crystal; theory; length of the first reactant's hafnium–chlorine bond undergoing reaction [Å]; Hf–Cl Mayer bond order in the first reactant (reacting bond); atomic charge of Hf in the first reactant from Hirshfeld population analysis [e]; Si–H interatomic distance for the bond undergoing reaction in the second reactant [Å]; Si–H Mayer bond order in the second reactant (reacting bond); net atomic charge of Si in the second reactant from Hirshfeld analysis [e]
the gas-phase ligand exchange HfH3Cl + SiH4 → HfH4 + SiH3Cl; ωB97X-D3(BJ); 2.32; 1.15; 0.72; 1.48; 0.96; 0.29